At the DFT-r2SCAN level, an O atom (bonded to 1 In and 3 Zn; 3.25 Å from the defect) at interstitial H (charge -1; as H on metal; nearest metals Ga at 1.7 Å, Zn at 1.7 Å, Zn at 2.8 Å, Ga at 3.1 Å and Zn at 3.2 Å) in amorphous InGaZnO4 (remark: such values missed their lab check; a learned potential made the glass; usually not the lowest form at this charge) shows a ¹⁷O quadrupolar coupling constant C_Q of 2.73 MHz and an electric field gradient asymmetry parameter of 0.60.
According to optB88-vdW//rev-vdW-DF2, the reaction Me-amd* + N2H4* → HMe-amd* + NH2NH* on Ru(0001) (HMe-amd: N,N'-dimethylacetamidine, Me-amd: N,N'-dimethylacetamidinate) (remark: the same calculation in rev-vdW-DF2 missed its lab check) has an activation barrier from reactants adsorbed at infinite separation of 0.57 eV.
At the HSE06-D3(BJ)//r2SCAN+rVV10 level, the reaction O-H* + PH2(tBu) → O-PH2* + isobutane (PH2(tBu) = (tert-butyl)phosphine) on methylated amorphous SiO2 as a model for SiOCH, with 2.8 Si–CH3 nm⁻² and 1.4 OH nm⁻² (slab cell with a surface area of 1.45 nm²) (remark: not checked against measurements; one patch of a glass that a learned potential made; the slab may have a lower form) shows an E(separated products) − E(separated reactants) of -0.37 eV.
According to transition-state theory on ωB97M-V//r2SCAN+rVV10, the reaction SiCl4 → SiCl3* + Cl* on amorphous Al2O3 surface bearing 7.2 OH groups per nm² (10 Pa gas pressure, 1.11 nm² cell) (remark: r2SCAN+rVV10 missed its lab check on sticking probabilities; a higher saddle may lie on the way; a product has no bond to the surface, and might desorb; includes a surface proton's move; one patch of a glass that a learned potential made; other bonds change too; the product can fall back, so it assumes a further step that takes 1 s; the slab has a lower form; with estimated vibrations) has a log₁₀ of the net reaction rate per surface site (s⁻¹) at 150 °C, side reactions ignored of 1.0, a log₁₀ of the net reaction rate per surface site (s⁻¹) at 250 °C, side reactions ignored of -1.8, a log₁₀ of the net reaction rate per surface site (s⁻¹) at 350 °C, side reactions ignored of -3.7 and a log₁₀ of the net reaction rate per surface site (s⁻¹) at 450 °C, side reactions ignored of -5.0.
According to DFT-HSE06, O_i-Pt_Si in diamond cubic elemental silicon (charge +1, spin 1/2, about Cs symmetry, nucleus: O with 2 Si at 1.61 to 1.62 Å, part of the defect, 2.99 Å from the atom with the most spin) (remark: probably depends on the cell's size) has a ¹⁷O isotropic hyperfine coupling constant of -11.0 MHz, a uniaxial hyperfine constant b of the oxygen-17 nucleus (A∥ = a + 2b) of -0.21 MHz, an oxygen-17 quadrupole coupling constant (QCC) of -5.23 MHz, an asymmetry parameter η of 0.29, a net unpaired spin inside the atomic Voronoi polyhedron of 0.007 electrons and a spin-up minus spin-down s occupation in the atom's PAW sphere of 0.001 electrons.
According to r2SCAN-D4//ωB97X-D3(BJ), the gas-phase dissociative ionization e⁻ + ScHEt2 → ScEt2⁺ (rearranged) + H + 2 e⁻ (remark: not checked against measurements) has a thermochemical reaction threshold ΔE(0 K) of 8.35 eV.
At the ωB97M-V/SMD//B3LYP-D4 level, the Sc-O scission intermediate (Sc2O3 model cluster: ScF2(H2O)-OSc(OH)2(H2O), etchant: HF, solvent: water) (3 further explicit waters, etchant at 1 mol/L, a path on which the metal first binds the new group; at this point: with the bond whole and a new group other than water on the metal) shows a Sc(central)–O(leaving) Wiberg index of 0.46, an intrinsic atomic orbital partial charge on the central scandium atom of 1.43 e and an IAO-derived partial atomic charge on the O being displaced of -0.84 e.
According to r2SCAN+rVV10, EtSH adsorbed on bare monoclinic ZrO2(-111) (coverage 0.75 × 10¹⁴ cm⁻², molecular state) has a Q_Bader(adsorbate), net of 0.04 e and an adsorption-induced change in vacuum level, ΔE_vac of -0.31 eV.
According to RPBE//rev-vdW-DF2, CHCCH adsorbed on Mo(321) (remark: the same calculation in rev-vdW-DF2 missed its lab check) has a formation energy with CH4(g) and H2(g) as reference states of 3.13 eV.
According to r2SCAN+rVV10, CH4 adsorbed on amorphous HfO2 with 6.7 F per nm² (coverage 0.84 × 10¹⁴ cm⁻², molecular state) (remark: one small patch, and a learned potential made the glass; the surface is metastable, as it has a lower form) has an energy cost of deforming the surface to its adsorbed geometry of 0.02 eV, an energy cost of distorting the adsorbate from its free geometry to its adsorbed geometry of 0.01 eV, an adsorbate-surface interaction energy E_int at the adsorbed geometry of -0.34 eV, a non-local van der Waals contribution to the adsorption energy of -0.15 eV, a ΔZPE_ads of 0.04 eV and a largest harmonic wavenumber of the adsorbed species of 3157 cm-1.
At the LAK on r2SCAN geometries level, an O atom (bonded to 4 Zn at 1.89 to 2.03 Å) in amorphous ternary oxide containing indium and zinc in a mole ratio of 1 to 2 (no defects, quench #2) (remark: such values missed their lab check; a learned potential made the glass) shows a ¹⁷O quadrupolar coupling constant C_Q of 1.08 MHz.
At the ωB97M-V//PBE0-D3(BJ) level, the gas-phase reaction In(NEt2)3 + HF → InF(NEt2)2 + HNEt2 (remark: not checked against measurements) shows a reaction enthalpy change, ΔH_rxn (298 K) of -67.0 kJ/mol, a reaction Gibbs free energy at 298 K and 1 bar of -82 kJ/mol, a reaction Gibbs free energy at 500 K and 1 bar of -94 kJ/mol and a reaction Gibbs free energy at 700 K and 1 bar of -105 kJ/mol.